Calculations on gallium tin sulfide (GaSn₃S₇) [P1̄, triclinic] (spin-unpolarized) with r²SCAN+rVV10 yield a density of 4.32 g/cm³ and a cohesive energy of 3.70 eV/atom.

Calculations on intermetallic Hf₅Nb₃ [Pmmn, orthorhombic] with DFT (r2SCAN) yield a density of 11.75 g/cm³, an energy above competing phases of 41 meV/atom, a cohesive energy of 6.35 eV/atom and a states at Fermi level of 1.12 per eV per atom.

Calculations on InZrN [P3m1] with DFT (r2SCAN) yield a density of 7.27 g/cm³, an energy above competing phases of 161 meV/atom, a cohesive energy of 5.43 eV/atom and a states at Fermi level of 0.26 per eV per atom.

Calculations on CaGaSb2 [Pmc21] with DFT (r2SCAN) yield a density of 5.00 g/cm³, an energy above competing phases of 42 meV/atom, a cohesive energy of 3.13 eV/atom and a states at Fermi level of 0.10 per eV per atom.